DFT results

We ran r2SCAN on Si solute atom in the Σ9 (114)/[11̄0] symmetric tilt GB of face-centred cubic Ir (one Ir atom replaced by solute per 1.25 nm² of GB, 1.6 Å from the boundary plane) (remark: this method missed its lab check) and found that its impurity segregation energy with respect to the substitutional position in bulk Ir (negative = attractive) is -0.55 eV.